Calculated properties

CoSi₄ (I4/mmm) by r²SCAN → elastic constant (C11) 267 GPa, elastic constant (C12) 84.6 GPa, elastic constant (C13) 79.0 GPa, elastic constant (C33) 390 GPa, elastic constant (C44) 105 GPa, elastic constant (C66) 73.1 GPa
BaRh₂Zn (R3m) by r²SCAN → interband ε2 (0.5 eV) 22, interband ε2 (0.75 eV) 27, interband ε2 (1 eV) 23, interband ε2 (1.25 eV) 18, interband ε2 (1.5 eV) 15, interband ε2 (2 eV) 15
ordered Ba₀.₅Ca₀.₅Cu₅ (Pmmm) by r²SCAN → volume 15.7 Å³ per atom
ordered Zr₀.₅Ti₀.₅Cr₂ (F4̄3m) by r²SCAN → states at the Fermi level per eV per atom of its element (Zr 4d) 0.34, states at the Fermi level per eV per atom of its element (Ti 3d) 0.55, states at the Fermi level per eV per atom of its element (Cr 3d) 0.35
NbNiAuAl (P4mm) by r²SCAN → interband ε2 (0.5 eV) 56, interband ε2 (0.75 eV) 34, interband ε2 (1 eV) 19, interband ε2 (1.25 eV) 12, interband ε2 (1.5 eV) 11, interband ε2 (2 eV) 18
ZrPdZn (P6̄2m) by r²SCAN → interband ε2 (3 eV) 12, interband ε2 (5 eV) 8.8
ScCuAu₄Al₂ (R3̄m) by r²SCAN (remark: metallic, and in good metals electrons carry most of the heat) → bulk over shear modulus 3.72, longitudinal sound speed 3.62 km/s, transverse sound speed 1.61 km/s, mean sound speed 1.82 km/s, Debye temperature 212 K, minimum lattice thermal conductivity 0.58 W/(m K)
Zr6MoRh (I4/mmm) by r²SCAN → formation energy -0.20 eV per atom
alpha-strontium cyanamide by r²SCAN shifted to the HSE06 gap → refractive index at 589 nm (along a) 1.77, refractive index at 589 nm (along b) 1.63, refractive index at 589 nm (along c) 2.05
Zr₂Ni₂Rh₄B (I4/mmm) by r²SCAN → computed band gap 0.00 eV
LaSn₂Bi₂ (Cmcm) by r²SCAN+rVV10 → permittivity at 633 nm (ε1) -19, permittivity at 633 nm (ε2) 27
Li₂Nd₂Si₃ (Cmcm) by r²SCAN → colour CIELAB (L*) 76, colour CIELAB (a*) 1, colour CIELAB (b*) 5, colour CIELAB (C*) 5
RaClF (P4/nmm) by r²SCAN+rVV10 shifted to the HSE06 gap → refractive index at long wavelengths 1.70, electronic permittivity 2.89, refractive index at 589 nm 1.72, birefringence at long wavelengths 0.011, birefringence at 589 nm 0.012, Abbe number 60
C₁₂H₂₀CuN₁₂Na₂O₁₈ (P1̄) by r²SCAN+rVV10 → electrons per atom (filled shells, N 2p) 3.8, band centre from the valence band top (filled shells, N 2p) -5.61 eV, electrons per atom (filled shells, H 1s) 0.4, band centre from the valence band top (filled shells, H 1s) -7.80 eV
La₃CuO₂S₃ (Pnma) by r²SCAN → electron effective mass 1.30 electron masses
Mg₂Se₃O₈ (C2/c) by r²SCAN → bulk modulus 42 GPa